DFT results

| compound | space group | case | method | remark | result |
|---|---|---|---|---|---|
| AlAs₃B₂ | P3m1 | ε_biax = +1.6% in the (0001) plane | r2SCAN+rVV10 | - | V/N 17.7 Å^3/atom |
| ordered InP₀.₅As₀.₅ | P4̄m2 | - | GFN1-xTB (tight binding) | - | V/N 27.2 Å^3/atom |
| ordered Sn₀.₅Ge₀.₂₅Si₀.₂₅ | P4̄m2 | ε_biax = -1% in the (001) plane | GGA-PBEsol | - | lattice parameter a 4.242 angstrom; cell parameter along the c axis 6.098 angstrom; D_calc 5.118 g/cm³; average nearest-neighbour interatomic distance 2.604 angstrom; shortest Sn–X distance (X in the first shell) 2.596 angstrom; largest Sn–ligand distance in the first coordination shell 2.628 angstrom |
| BrSbZn₂ | P3m1 | +1% axial strain in the [11̄00] direction | PBE+D3(BJ) | - | V/N 28.8 Å^3/atom |
| SSeSn | P2/m | +1% axial strain in the [001] direction | PBE+D3(BJ) | doubtful | static dielectric constant ε_0 18.6 |
| Te | Pm-3m | +4.5% shear strain between [110] and [001] | PET-OMat-S (machine-learned potential) | - | strain energy E_s 2.157 meV/atom; shear stress 0.518 GPa |
| Fe₂NiPt | Pmmm | - | GGA-PBEsol | - | V/N 12.2 Å^3/atom |
| C₄Si₃Zr | R3m | - | GGA-PBEsol | doubtful: the cell is unstable against strain in DFT | elastic constant C11 319.9 GPa; elastic constant C12 153.6 GPa; elastic constant C13 78.63 GPa; elastic constant C33 454.1 GPa; elastic constant C44 -341.6 GPa |
| Cu₃In₂Ni₃ | R3̄m | - | GGA-PBE | - | formation enthalpy 0.00 eV/atom |
| ordered In₀.₅Ga₀.₅Se | P3̄m1 | ε_biax = +1.2% in the (0001) plane | PBE+D3(BJ) | doubtful: the gap is so narrow that the bands may be inverted | m_e* 0.06 m_e |
| Ag2InGaTe4 | Fmm2 | - | PET-OMAD-S (machine-learned potential) | - | frequency of the lowest Γ-point optical mode (negative values denote imaginary frequencies) 40.38 cm-1 |
| In6Se7 | P21/m | - | GGA-PBE | doubtful: it includes the strain energy of another functional's geometry | formation enthalpy -0.48 eV/atom |